Q: What does HSE06 on r2SCAN geometries give for a Ga atom (bonded to 5 O; 3.84 Å from the defect) at interstitial H (charge -1; as H on metal; nearest metals Ga at 1.5 Å, Ga at 2.6 Å, Ga at 2.6 Å, Ga at 2.7 Å and Ga at 3.4 Å) in a-Ga$_{2}$O$_{3}$ (remark: such values missed their lab check; a learned potential made the glass; usually not the lowest form at this charge)?
A: The quadrupole coupling C_Q of ⁷¹Ga is 23.9 MHz.

Task: estimate the HSE06 hybrid DFT result for Cd on Ta's site in Aurivillius-phase SrBi2Ta2O9 in Cmc21 (with the pure elements as reservoirs) (remark: a hybrid suits this metal reservoir poorly; not checked against measurements).
Answer: formation energy with Fermi level in mid gap 9.48 eV, most stable charge with Fermi level in mid gap -3 e, formation energy with Fermi level at valence band top (charge +2) 10.21 eV, formation energy with Fermi level at valence band top (charge +1) 10.69 eV, formation energy with Fermi level at valence band top (charge 0) 11.21 eV and formation energy with Fermi level at valence band top (charge -3) 15.12 eV

Task: estimate the transition-state theory on ωB97M-V//r2SCAN+rVV10 result for the reaction O-SiH2Me* + O3 → O-SiHMe(OOOH)* (oxidant's insertion; following O-H* + SiH3Me → O-SiH2Me* + H2; the grafted Si is bonded to one O of the surface) on hydroxylated (101) surface of α-cristobalite SiO$_{2}$, 4.9 OH nm⁻², all single silanols (cell cross-section 1.63 nm² parallel to the surface) (remark: not checked against measurements; one determinant describes ozone poorly).
Answer: log10 of the rate of crossing the barrier in s⁻¹ (from the gas at 1 Torr, per free site, 100 °C) -2.6, log10 of the rate of crossing the barrier in s⁻¹ (from the gas at 1 Torr, per free site, 200 °C) -1.8, log10 of the rate of crossing the barrier in s⁻¹ (from the gas at 1 Torr, per free site, 300 °C) -1.2, log10 of the rate of crossing the barrier in s⁻¹ (from the gas at 1 Torr, per free site, 400 °C) -0.8, log10 of the rate constant of crossing the barrier in s⁻¹ (from the adsorbed state, 100 °C) 3.9 and log10 of the rate constant of crossing the barrier in s⁻¹ (from the adsorbed state, 200 °C) 5.4

Q: What does DD-PBE0 on HSE06 geometries give for a defect pair of Sr on the Hf site and Sr on the Hf site in HfZrO$_{4}$ in Pc (polar orthorhombic phase, Hf and Zr in alternate (001) planes, charge -1, spin 1/2, about C1 symmetry, nucleus: Zr with 7 O at 2.03 to 2.38 Å, 2.11 Å from the atom with the most spin) (remark: this charge is never the stable one; the sign means little, as η is near 1)?
A: The quadrupole coupling eQVzz/h of ⁹¹Zr is -21.9 MHz.